Calculated properties

NH2 adsorbed on GaN(0001), with H on three in four of the top Ga atoms, coverage 0.95 per nm², reacted: NH3 (with H from the surface, on Ga) | rev-vdW-DF2//r2SCAN+rVV10 (remark: not checked against measurements; the slab has an unscreened polarization field; other products may be lower) | reactive adsorption energy E_ads vs. gas-phase adsorbate (more negative = stronger binding) -3.18 eV